DFT results

substitutional C on the Si site near the SiO2/4H-SiC(11-20) interface, distance to interface 1: 3.8 Å, within 4H-SiC, site coordination: 4 C | TASK (remark: one site in one model; shallow levels aren't counted) | charge state stable throughout the bandgap of 4H-SiC 0.00 e